{"formula": "tetragonal scandium cobalt aluminum germanide Sc₂CoAl₄Ge₂", "sg": "I4/mmm", "case": "Cu_{Ge} center, sublattice concentration 1/8", "xc": "r2SCAN", "substitution energy [eV]": 1.1}
{"formula": "trigonal TlSbTeO₆(11-20) surface", "sg": "P312", "case": "10.6-Å-thick slab", "xc": "EV93", "calculated band gap [eV]": 2.4}
{"formula": "tetragonal Rh-Pt compound Rh₂Pt(100) surface", "sg": "I4/mmm", "case": "6.8-Å-thick slab", "xc": "r2SCAN", "mean distance to the nearest neighbour [Å]": 2.588, "distance between the film's outermost nuclei [Å]": 5.213, "shortest distance between two atoms [Å]": 2.570}
{"formula": "orthorhombic Al₄N₃P", "sg": "Cmc2₁", "case": "neutral Hᵢ center, cell size N_atoms = 48", "xc": "ωB97X", "calculated gap between filled and empty levels [eV]": 5.475, "net spin moment of the cell [μB]": 1, "largest spin moment on one atom [μB]": 0.246}
{"formula": "tetragonal Nb-V compound Nb₇V", "sg": "I4/mmm", "case": "neutral Va_{Nb} center (next to 13 Nb and 1 V), cell size N_atoms = 32", "xc": "HSE06", "density of states within about 0.4 eV of the Fermi level [states/eV per atom]": 1.168}
{"formula": "Y5PdCu4", "sg": "P4/mmm", "case": "(110) surface, 4.9 Å film", "xc": "r2SCAN", "work function [eV]": 3.1}
{"formula": "rhombohedral niobium nickel silicide Nb₂Ni₃Si", "sg": "R-3m", "case": "neutral Vac_{Nb} center, cell size N_atoms = 24", "xc": "MS-B86bl", "density of states within about 0.4 eV of the Fermi level [states/eV per atom]": 0.979}
{"formula": "orthorhombic Mg-Pd-Ag compound MgPd₆Ag₅(010) surface", "sg": "Cmmm", "case": "12.0-Å-thick slab", "xc": "r2SCAN", "remark": "doubtful", "density of states within about 0.2 eV of the Fermi level [states/eV per atom]": 0.354}
{"formula": "orthorhombic zirconium platinum nitride Zr₃PtN(110) surface", "sg": "Cmcm", "case": "12.8-Å-thick slab", "xc": "HISS", "density of states within about 0.2 eV of the Fermi level [states/eV per atom]": 0.473}
{"formula": "layered perovskite TiSr₂O₄", "case": "Mg_{Sr} center, sublattice concentration 1/10", "xc": "PBEsol", "lattice constant a [Å]": 3.871, "lattice constant c [Å]": 12.37, "mean distance from the doped site to its 9 nearest neighbours [Å]": 2.594, "change in volume per atom [%]": -0.944}
{"formula": "BaCrO4", "sg": "Pnma", "case": "(100) surface, 4.5 Å film", "xc": "HSE06", "electron affinity [eV]": 3.1}
{"formula": "orthorhombic Pt-Al compound PtAl₃(010) surface", "sg": "Pnma", "case": "11.5-Å-thick slab", "xc": "HSE06", "remark": "doubtful: it includes the strain energy of another functional's geometry", "surface energy [J/m²]": 1.6}
{"formula": "trigonal NiZn₂Li₃Na₃O₆", "sg": "P31m", "xc": "LDA", "remark": "doubtful: it includes the strain energy of another functional's geometry", "energy of mixing from NaLiZnO2 and NaLiNiO2 in the P3m1 structure [meV/atom]": 36.86}
{"formula": "trigonal GeTe", "sg": "P3m1", "case": "2D slab, 3 monolayers", "measured": "GeTe (R3m): electron affinity 4.2 eV (2e+20 carriers per cm³, from Al-Al2O3-GeTe junction, tunnelling)", "xc": "optB86b-vdW", "remark": "doubtful", "electron affinity [eV]": 4.6}
{"formula": "Ti4HfGe3", "sg": "I4/mcm", "xc": "r2SCAN", "density of states within about 0.4 eV of the Fermi level [states/eV per atom]": 0.765}
{"formula": "Al₂MgO₄ spinel", "sg": "Fd-3m", "case": "Pt_{Mg} center, sublattice concentration 1/8", "xc": "LDA", "remark": "doubtful: it includes the strain energy of another functional's geometry", "substitution energy [eV]": 9.1}
{"formula": "cubic ordered Hf₀.₅Ti₀.₅Al₂", "sg": "F-43m", "case": "Zn_{Al} center, sublattice concentration 1/32", "xc": "HSE06", "remark": "doubtful: it includes the strain energy of another functional's geometry", "substitution energy [eV]": 0.0}
{"formula": "tetragonal HfGeO₄", "sg": "P4/nbm", "case": "neutral Vac_{O} center, 48-atom supercell, referenced to the pure elements", "xc": "MACE-MPA-0+D3(BJ) (machine-learned potential)", "defect formation energy [eV]": 4.2}
{"formula": "hexagonal americium chloride AmCl₃(0001) surface", "sg": "P6₃/m", "case": "8.2-Å-thick slab", "xc": "TASK", "net moment [μB per atom]": 1.5}
{"formula": "monoclinic ordered Hf₁.₅Zr₀.₅CN(010) surface", "sg": "C2/m", "case": "4.9-Å-thick slab", "xc": "HSE06", "work function [eV]": 3.3}
{"formula": "monoclinic V-Pd compound V₅Pd", "sg": "C2/m", "case": "Nb_{V} center (site 2 of 3), sublattice concentration 1/20", "xc": "vdW-DF2", "remark": "doubtful: it includes the strain energy of another functional's geometry", "substitution energy [eV]": 0.3}
{"formula": "monoclinic strontium gallium telluride Sr₂GaTe₄", "sg": "P2₁/m", "xc": "LDA", "density of states within about 0.4 eV of the Fermi level [states/eV per atom]": 0.096}
{"formula": "hexagonal titanium palladium germanide TiPdGe", "sg": "P-62m", "case": "Ag_{Ge} center (next to 6 Pd and 3 Ti), sublattice concentration 1/9", "xc": "PBEsol", "substitution energy [eV]": 2.2}
{"formula": "hexagonal Co-Mg-Zn compound CoMg₇Zn", "sg": "P-6", "xc": "PBEsol", "volume [Å³ per atom]": 19}